crystal & space group & theory & remark & E$_{mix}$ (ref. SnSe and GeSe, both Pnma) [meV per atom] \\
\hline
Sn3GeSe4 & Cmc21 & DFT (LDA) & doubtful: it includes the strain energy of another functional's geometry & 3.824 \\